| Formula | System | Functional | Remark | Internuclear separation at closest approach for E = 3 eV [angstrom] | Internuclear separation at closest approach for E = 10 eV [angstrom] | Internuclear separation at closest approach for E = 30 eV [angstrom] | Internuclear separation at closest approach for E = 100 eV [angstrom] | Internuclear separation at closest approach for E = 300 eV [angstrom] | Internuclear separation at closest approach for E = 1000 eV [angstrom] |
|---|---|---|---|---|---|---|---|---|---|
| an isolated pair of neutral Ti and Rh atoms | lowest electronic state found, head-on collision, by centre-of-mass energy | scalar-relativistic Hartree-Fock | not checked against measurements | 1.787 | 1.477 | 1.261 | 1.014 | 0.802 | 0.592 |